First-principles data

Compound	Space group	Case	Theory	Calculated Eg [eV]
Cu2Pt3Mo	P4/mmm, tetragonal	(001) biaxial strain, ε = -1%	PBEsol+SOC	0.00